| formula | space group | system | theory | remark | result |
|---|---|---|---|---|---|
| tetragonal Sr4In2N(103) surface | I41/amd | top layer 2 Sr, then In | r2SCAN | - | tensile surface stress averaged over directions 0.6 N/m |
| monoclinic Ga2O3 | - | pair made of Ge incorporated on the Ga sublattice and Cl incorporated on the O sublattice | HSE06 | - | transition level above valence band (+2/0) 3.83 eV; transition level below conduction band (+2/0) 0.35 eV |
| orthorhombic HgZn2S3 | Fdd2 | interstitial S | r2SCAN with HSE06 band edges | - | unpaired electrons (charge +2) 0.00; unpaired electrons (charge +1) 1; unpaired electrons (charge 0) 0.00 |
| monoclinic HfO2 | P21/c | Sc on Hf's site next to interstitial Cu | HSE06 | - | metastable transition level above valence band (0/-1) 5.21 eV; metastable transition level below conduction band (0/-1) 0.48 eV; metastable transition level above valence band (-1/-2) 4.88 eV; metastable transition level below conduction band (-1/-2) 0.81 eV |
| monoclinic Co2Ir(100) surface | Cm | top layer a half-occupied layer of Ir, then Co | r2SCAN | - | work function 4.50 eV |
| monoclinic ScTeSe4(100) surface | C2/m | top layer Se, then Se and ScTe | r2SCAN+rVV10 | - | outer atoms move out from slab middle (Se) 0.00 Å |
| monoclinic FePS | P21/c | - | r2SCAN | - | volume 13.0 Å³/atom |
| monoclinic Cu2HgSiTeS3(010) surface | Cm | top layer CuS, then HgSiTeS, from the bulk band edges | r2SCAN | - | ionization energy 5.42 eV |
| orthorhombic Ba4AgAuO6 | Cmcm | N incorporated on the O sublattice, site 8e at 0.15 0 0 | r2SCAN with HSE06 band edges | - | unpaired electrons (charge +2) 1; unpaired electrons (charge +1) 2; unpaired electrons (charge 0) 1; unpaired electrons (charge -1) 0.00 |
| monoclinic Ag2Al2Te3S | C2 | N incorporated on the Te sublattice, site 2a at 0 0.7 0 | r2SCAN+rVV10 with HSE06 band edges | - | transition level above valence band (0/-1) 0.07 eV; transition level below conduction band (0/-1) 2.09 eV |
| La3SbO3 | C2/m | Mg on La's site, site 4i at 0.13 0 0.9, in the growth that favours it most | r2SCAN with HSE06 band edges | further charges may be stable | formation energy with Fermi level at valence band top (charge -1) 1.54 eV |
| monoclinic GaAlO3 | C2/m | N on O's site, site 4i at 0.5 0 0.24 | r2SCAN with HSE06 band edges | - | unpaired electrons (charge +1) 0.00; unpaired electrons (charge 0) 1; unpaired electrons (charge -1) 0.00 |
| α-quartz SiO2 | P3221 | pair made of interstitial Li and Hf incorporated on the Si sublattice | HSE06 | the host may rearrange around Hf_Si–Li_i(-1) | transition level above valence band (+1/-1) 6.22 eV; transition level below conduction band (+1/-1) 1.56 eV |
| 3C-SiC | F-43m | Sn on Si's site, in the growth that favours it most | r2SCAN with HSE06 band edges | - | formation energy with Fermi level at valence band top (charge 0) 2.47 eV |
| delafossite EuCuO2(01-12) surface | - | top layer O, then EuCu | r2SCAN | - | surface energy 0.64 J/m2 |
| tetragonal BeZnGe2As4 | I-4 | Al incorporated on the Zn sublattice, in the growth that favours it most | r2SCAN with HSE06 band edges | - | formation energy with Fermi level in mid gap 0.45 eV |